formula & space group & case & theory & remark & result \\
\hline
O/RhAl(110), CsCl-type substrate, O coverage of 15.9 atoms/nm² after random deposition and anneal & - & averaged over 2 configurations, surface cell area 100 Å² & r²SCAN + Boltzmann transport & this method missed its lab check on pure metals; a wider cell would probably scatter more & drift-momentum loss fraction 1 − p on electron scattering (specular = 0) 0.445; dρ/d(1/t) per surface in the thick-film limit, averaged over transport directions 12.60 μΩ cm nm; surface-scattering contribution to the resistivity–thickness product per surface, thick-film limit, current along [001] 14.92 μΩ cm nm; surface-scattering contribution to the resistivity–thickness product per surface, thick-film limit, current along [1-10] 10.33 μΩ cm nm \\
CuAu-ordered GaAlAs2 & P-4m2 & Ir on Al's site, an ordered alloy, in the growth that favours it most, with chemical potentials relative to the elements of -1.11 eV for Ir and -0.96 eV for Al & r²SCAN with HSE06 band edges & the defect may not keep this charge in a larger cell; not checked against measurements & E_form at the VBM (q = -3) 8.39 eV \\
gaseous Zr(NH2)(NMe2)2⁻ & - & singlet, anion of: amidobis(dimethylamido)zirconium & ωB97X-D3(BJ) & - & Hirshfeld charge q(Zr) 0.10 e; Hirshfeld fragment charge of the amide (NH2) ligand -0.34 e; net Hirshfeld charge of each dimethylamido group -0.38 e \\
monoclinic (P21/c) HfO2 with Gd on 12.5% of the cation sites and Ta on 12.5% of the cation sites & - & stress-free, one quasi-random Hf24Gd4Ta4O64 cell & DFT-HSE06 & not checked against measurements & mean optical dielectric constant 4.33 \\
chlorinated α-Al2O3(0001), with 5.1 terminal Cl and 5.1 bridging OH per nm² & - & etch step *AlCl + *OH + HCl(g) → *AlCl-Cl + H2O(g) (HCl turning OH into H2O), 1.37 nm^2 surface supercell & RPBE//r²SCAN+rVV10 & not checked against measurements & E_ads before reaction (negative = bound) 0.38 eV; energy of reaction between the separated reactants and the separated products 1.16 eV \\
bare (001)-oriented monoclinic HfO2 surface & - & ordered monolayer of the carboxylic acid C3H6O2 (R-COOH → RCOO* + H*, R = ethyl, H* on a surface anion), 3.79 × 10¹⁴ molecules/cm², 1 per cell & optB88-vdW on rev-vdW-DF2 geometries & this kind of calculation missed its lab check; such changes were mostly too negative; includes a rearrangement of the surface & work function change upon coating (vacuum level shift, no band bending) -1.95 eV \\
YAuSi & P63/mmc, no. 194 & r²SCAN geometry & LAK & - & a-axis ρ₀λ figure of merit in the constant-mean-free-path approximation 22.6 ×10⁻¹⁶ Ω m²; ρλ along the c axis at constant λ 22.5 ×10⁻¹⁶ Ω m²; resistivity × mean free path (constant MFP, based on direction-averaged conductivity) 22.6 ×10⁻¹⁶ Ω m² \\
monoclinic (P21/c) Hf0.5Zr0.5O2 with La on 6.25% and Ce on 3.12% of cation sites and compensating vacancies on 1.56% of O sites & - & zero external stress, random alloy modelled by one Zr15Hf14La2CeO63 SQS & DFT-HSE06 & not checked against measurements & mean optical dielectric constant 4.41 \\